Simulation summary

r²SCAN on HSE06 geometries run on monoclinic ZrO2 (space group P21/c), C on O's site next to F on O's site, charge 0, spin 1/2, on the O site with 4 Zr at a mean 2.21 Å and the O site with 3 Zr at a mean 2.09 Å, about C1 symmetry, nucleus: Zr with 6 O at 2.08 to 2.26 Å and 1 C at 2.27 Å, 2.27 Å from the atom with the most spin (remark: this charge is never the stable one; the isotropic part lacks core polarization; in a test radical the isotropic part was over 25% off the all-electron value) finished: axial ⁹¹Zr hyperfine coupling b (A∥ = a + 2b) = -7.56 MHz